Calculated properties

AlNbPd5 (P4/mmm, #123), neutral Al self-interstitial, 28-atom supercell; r²SCAN; largest displacement of a host atom 0.072 Å
Al2As5Ga6P3 (Pm, #6), neutral As antisite on the Al site (site 2 of 2), 32-atom cell, chemical potentials of the pure elements; PET-OMat-S (machine-learned potential); defect formation energy 2.23 eV
AgAu2InSb2 (P-4m2, #115), Li substitutional on Ag, 1 of 4 replaced; r²SCAN; energy of substitution -1.57 eV
Lu4O9Sr3 (R3, #146), neutral Lu antisite on the Sr site (site 1 of 3), 32-atom supercell; WC; calculated widest DOS gap near the Fermi level EF 2.954 eV; calculated occupied-unoccupied gap 0.000 eV